First-principles data

With PBEsol, we obtain for V2Mn3Al (space group P4/mmm, no. 123) a C13 of 137.8 GPa, a C33 of 359.5 GPa, a C44 of 86.77 GPa, a largest atomic spin magnetic moment of 0.961 Bohr magnetons, a VRH Poisson's ratio of 0.293 and a longitudinal sound speed in the polycrystalline material of 7.095 km/s. With PBEsol, we obtain for V2Re (space group P-3m1) a C13 of 217.8 GPa, a C33 of 375.9 GPa, a C44 of 123.8 GPa, a direction-averaged ωp of 6.349 eV, an ab-plane unscreened plasma frequency of 6.105 eV and an ωp ∥ c of 6.810 eV. Calculations on AgZrSe2 (space group P-3m1) with HSE06 yield a C13 of 55.32 GPa, a C33 of 107.2 GPa, a C44 of 15.90 GPa, a VRH Poisson's ratio of 0.354, a longitudinal sound speed in the polycrystalline material of 3.945 km/s and a shear sound speed (polycrystalline) of 1.876 km/s. With HSE06, we obtain for RhPt2Zn (space group P4/mmm, no. 123) a C13 of 187.8 GPa, a C33 of 307.6 GPa, a C44 of 107.4 GPa, a VRH Poisson's ratio of 0.339, a longitudinal sound speed in the polycrystalline material of 4.622 km/s and a shear sound speed (polycrystalline) of 2.282 km/s. Calculations on LiZn2GaSe4 (space group I-42m) with PBEsol yield a C13 of 42.79 GPa, a C33 of 71.70 GPa, a C44 of 31.82 GPa, a VRH Poisson's ratio of 0.306, a longitudinal sound speed in the polycrystalline material of 4.123 km/s and a shear sound speed (polycrystalline) of 2.179 km/s. With PBEsol, we obtain for WRu3 (space group I4/mmm, no. 139) a C13 of 248.3 GPa, a C33 of 519.0 GPa, a C44 of 235.2 GPa, a direction-averaged ωp of 6.888 eV, an ab-plane unscreened plasma frequency of 6.796 eV and an ωp ∥ c of 7.067 eV. With PBEsol, we obtain for RbScTe2 (space group R-3m, no. 166) a C13 of 20.66 GPa, a C33 of 59.46 GPa, a C44 of 21.75 GPa, a VRH Poisson's ratio of 0.254, a longitudinal sound speed in the polycrystalline material of 3.456 km/s and a shear sound speed (polycrystalline) of 1.985 km/s. Calculations on yttrium fluoroselenide (space group P-6m2, no. 187) with PBEsol yield a C13 of 44.46 GPa, a C33 of 165.5 GPa, a C44 of 48.18 GPa, a VRH Poisson's ratio of 0.283, a longitudinal sound speed in the polycrystalline material of 5.373 km/s and a shear sound speed (polycrystalline) of 2.956 km/s. With PBEsol, we obtain for CaLa2Ir (space group R3m, no. 160) a C13 of 15.83 GPa, a C33 of 29.51 GPa, a C44 of 10.16 GPa, a VRH Poisson's ratio of 0.306, a longitudinal sound speed in the polycrystalline material of 2.638 km/s and a shear sound speed (polycrystalline) of 1.395 km/s. Calculations on ordered MgS0.8Te0.2 (space group I-4m2, no. 119) with LDA yield a C13 of 49.76 GPa, a C33 of 60.87 GPa, a C44 of 23.20 GPa, a VRH Poisson's ratio of 0.366, a longitudinal sound speed in the polycrystalline material of 5.408 km/s and a shear sound speed (polycrystalline) of 2.485 km/s. With PBEsol, we obtain for B6NP5 (space group P3m1) a C13 of 53.88 GPa, a C33 of 465.7 GPa, a C44 of 144.7 GPa, a VRH Poisson's ratio of 0.195, an empirically predicted hardness HV of 21.02 GPa and a longitudinal sound speed in the polycrystalline material of 10.99 km/s. Calculations on CsKLi2Te2 (space group P-3m1, no. 164) with PBEsol yield a C13 of 14.42 GPa, a C33 of 25.66 GPa, a C44 of 12.52 GPa, a VRH Poisson's ratio of 0.246, a longitudinal sound speed in the polycrystalline material of 2.982 km/s and a shear sound speed (polycrystalline) of 1.731 km/s.